Computed values

With DFT-r2SCAN, we obtain for Ag2ZnSnS3Te (space group Cm) a lowest optical phonon at the zone centre (negative if imaginary) of 40.96 cm⁻¹.